compound	symmetry	theory	remark	conduction-band effective mass [m₀]
InGaS2	P6_3mc	PBE+D3(BJ)	-	0.16
La4Hf3ZrO14	R-3m	PBEsol	doubtful	0.88
SnGeSi2O8	C2	PBEsol	-	0.60
InGa3Se4	Cm	PBE+D3(BJ)	-	0.09
In3AlGa2N6	P31m	PBEsol	-	0.09
InGaAl6B4As12	P1	PBE	-	0.12
CdInAlO4	R3m	WC	-	0.20
AlInGa2Zn2O8	Pm	LDA	-	0.24